Calculated properties

Crystal & Space group & Case & Functional & Remark & Result \\
\hline
Cd2ZnSe3 & P3m1 & - & r2SCAN & without LO-TO splitting & maximum zone-center phonon frequency (no LO-TO splitting) 231 cm^-1 \\
Pb2ScNbO6 & R-3 & - & vdW-DF3-opt2 & - & frequency of the lowest Γ-point optical mode (negative values denote imaginary frequencies) -62.44 cm^-1 \\
Al4Ir2Rh & R-3m & - & HSE06 & - & calculated E_gap 0.00 eV \\
Mo3Au2 & I4/mmm & - & HSE06 & - & bulk modulus 191 GPa \\
GaSc2N3 & Immm & - & r2SCAN & without LO-TO splitting & maximum zone-center phonon frequency (no LO-TO splitting) 608 cm^-1 \\
B3PAsSb & Cm & - & PBEsol & without LO-TO splitting & maximum zone-center phonon frequency (no LO-TO splitting) 763 cm^-1 \\
ZnCu2SiS2Te2 & C2 & under biaxial strain of +1.5% in the (001) plane, other dimensions fixed & PET-MAD-S 1.6 (machine-learned potential) & - & strain energy 4.589 meV atom⁻¹; average in-plane stress (tensile positive) 2.154 GPa \\
PdKCsGe2 & P-6m2 & under biaxial strain of +2% in the (10-10) plane, other dimensions fixed & SOGGA & - & frequency of the lowest Γ-point optical mode (negative values denote imaginary frequencies) 24.87 cm^-1 \\